{"compound": "Pb₂ZrTiO₆", "space_group": "R3m, no. 160", "system": "Ir_Pb, on the 3a site with 9 O neighbours at a mean 2.77 Å", "method": "DD-RSH-CAM", "d_min(Ir–O), q = 0 [Å]": 1.97, "Ir off-site displacement, q = 0 [Å]": 1.50, "d_min(Ir–O), q = -1 [Å]": 2.06, "Ir off-site displacement, q = -1 [Å]": 1.59}
{"compound": "gas-phase adduct of Ru(CO)₃ with SiHCl₃ preceding oxidative addition to form RuH(SiCl₃)(CO)₃", "system": "singlet", "method": "PW6B95-D3(BJ)//ωB97X-D3(BJ) (ωB97X-V for some structures)", "remark": "not checked against measurements", "H_rel (298 K, separated reactants as zero) [kJ/mol]": -72.2}
{"compound": "MgSiO₃ in the amorphous state", "system": "reaction Mg-O + NH3 → Mg-NH2 + H-O of one molecule with one Mg-O bond, at one 1.91 Å bond picked for a low transition state, with the attacked Mg bonded to 5 O, and the leaving O to 1 Si and 2 Mg at angles of 88° and 170° to the bond", "method": "rev-vdW-DF2 on r²SCAN+rVV10 geometries", "remark": "barely checked against measurements; a learned potential made the glass; other bonds change too; probably about 0.2 eV too low, to judge by coupled cluster on molecules; the search is unsure in glasses with a metal; includes the molecule's move from another atom, where it may react more easily; the attacked bond doesn't fully break", "activation energy relative to the molecule's lowest-energy state next to the bond [eV]": 1.16}
{"compound": "reaction SiH3N(CH3)2* → SiH2N(CH3)2* + H* on Si-terminated PtSi(011) (axes b < a < c) precovered with 3.8 N(CH3)2 per nm²", "system": "1.58 nm² cell", "method": "RPBE//rev-vdW-DF2", "remark": "the reactant is unbound in this method, so this means little", "forward barrier E_a,fwd, referenced to the adsorbed reactant [eV]": 0.34}
{"compound": "Pca2₁ HfO₂ with an uncompensated oxygen-vacancy concentration of 1.56% of the O sublattice", "system": "clamped to the polar phase's (001) plane at 0% biaxial strain, in its own lowest orientation, Hf32O63 cell", "method": "DFT (PBEsol)", "remark": "not checked against measurements", "calculated band gap (counting any defect levels) [eV]": 1.7}
{"compound": "aqueous cleavage of the Ti-N bond of Ti(OOH)(OH)2-NHTi(OH)3 (a cluster model of titanium nitride in peroxide) by H2O2 (keeping its O-O bond)", "system": "3 further explicit waters, etchant at 1 mol/L, a path on which the metal first binds the new group", "method": "ωB97M-V/SMD//B3LYP-D4", "remark": "this method missed its lab check; includes the metal's uptake of water; the metal may hold too few waters; forms with a further bridge, which can be much lower, were left out", "Gibbs free energy of the product complex relative to the separated reactants at 25 °C [kJ/mol]": -113.9}
{"compound": "rhombohedral BaTiO₃", "system": "Mn_Ti", "method": "DFT (r2SCAN)", "d_min(Mn–O), q = +2 [Å]": 1.72, "Mn off-site displacement, q = +2 [Å]": 0.13, "d_min(Mn–O), q = -2 [Å]": 2.11, "Mn off-site displacement, q = -2 [Å]": 0.08}
{"compound": "elementary step CH₃CH(CH₃)CH₃* → CH₃C(CH₃)CH₃* + H* at the Al/Ru-terminated (110) surface of RuAl", "method": "rev-vdW-DF2", "length of the breaking C-H bond in the transition state [Å]": 1.59, "magnitude of the imaginary vibrational wavenumber at the saddle point, slab kept rigid [cm-1]": 877, "net atomic Bader charges summed over the adsorbate in the transition state [e]": -0.19, "zero-point energy contribution to the forward activation barrier [eV]": -0.15}
{"compound": "an O vacancy with added H near the interface of orthorhombic Hf0.5Zr0.5O2(100) on amorphous SiO2", "system": "0.3 Å into the orthorhombic Hf0.5Zr0.5O2 from interface 2", "method": "hybrid DFT (HSE06)", "remark": "one site in one model; the passivant doesn't stay bonded at the defect; includes a wider rearrangement of the stack; its depth differs with its charge; not checked against measurements", "binding energy (positive if bound) relative to a free H atom (Fermi level at the CBM of orthorhombic Hf0.5Zr0.5O2) [eV]": 0.64}
{"compound": "uncovered (111) face of iridium", "system": "band of the antisymmetric Si-F stretch of F bonded to Si (the lower in wavenumber of 2 such; one mode per cell) at the reacting site before the step F* + SiF3* → SiF4 (earlier: SiF4 dissociates at its bond to F), 1.0 nm² cell", "method": "rev-vdW-DF2", "mean bond distance of the stretching bonds [Å]": 1.608}
{"compound": "reaction W((CH3)3CN)2(N(CH3)2)2* → W((CH3)3CN)(N(CH3)2)2* + (CH3)3CN* on W(110)", "method": "rev-vdW-DF2", "remark": "this method missed its lab check", "forward barrier E_a,fwd, referenced to the adsorbed reactant [eV]": 0.50, "transition-state level on the energy profile, with the gas-phase reactant as zero [eV]": -4.08}
{"compound": "rhombohedral LaAlO₃", "space_group": "R-3c, no. 167", "system": "Hf_Al-N_O associate, in its lowest form at each charge", "method": "DD-r²SCAN", "remark": "rough, as the host's stress is far from linear; not checked against measurements", "defect relaxation volume in charge state +2 at E_F = E_VBM [Å3]": 19.1, "relaxation volume of the defect with charge +2, electron chemical potential at the CBM [Å3]": 16.4, "dE_f/dε_∥ ((001) biaxial strain, tension positive, charge state +2, E_F = E_VBM) [meV/%]": -484, "strain sensitivity of the defect formation energy under [100] uniaxial tensile stress, signed minimum over orientations (q = +2, Fermi level at VBM) [meV/%]": -164, "max ∂E_form/∂ε for [100] uniaxial stress, tension positive, maximum taken over orientations, charge state q = +2, ε_F = VBM [meV/%]": -64}
{"compound": "clean anatase TiO₂(101)", "system": "etch step NF3(g) → F (on 1 Ti) + F (on 2 Ti) + NF (on 1 O), which frees NOF, with the surface's Ti-O and Ti-O parted (NF3 breaking its N-F bond), 1.16 nm² cell", "method": "ωB97M-V//r²SCAN+rVV10", "remark": "not checked against measurements", "forward activation barrier starting from the adsorbed reactant [eV]": 1.18, "energy of the TS referenced to the separated reactants [eV]": 0.75, "energy barrier for the back reaction [eV]": 4.63, "overall energy barrier (largest energy rise from any state to any later state) [eV]": 1.18}
{"compound": "N-modified Mo(110) (4.8 N nm⁻² added to the bare surface)", "system": "recoil ejection of MoN from the surface, kick along the outward normal to the group MoN as a whole with ligands that it shared with its neighbours, which has 10 Mo-Mo, 1 Mo-N and 2 N-Mo bonds to the surface and whose Mo lies 0.94 Å below the highest atom, 0.84 nm² cell at 0 K, one trajectory after a recoil of 10.92 eV, the departing fragment being the kicked atoms with any ligands that hung on them, less any that have broken away", "method": "r²SCAN molecular dynamics", "maximum restoring force on the departing fragment [eV/Å]": 5.42, "vertical rise of the escaping fragment at the force maximum [Å]": 0.65}
{"compound": "reaction Al(CH3)2(Cp)* → Al(CH3)2* + (Cp)* on Al-terminated D023-ZrAl3(110)", "method": "RPBE//rev-vdW-DF2", "remark": "this method puts whole depositions too far uphill", "ΔE of reaction with adsorbates at infinite separation [eV]": -0.45}
{"compound": "Ni", "space_group": "Fm-3m, no. 225", "system": "(223) facet, unreconstructed, vicinal to (111)", "method": "RPBE on rescaled PBEsol geometries", "remark": "not checked against measurements", "E_surf [J/m^2]": 1.9, "lab value": "Ni (Fm-3m): mean surface energy = 1.94 J/m² (at melting point, in vacuum, zero creep)"}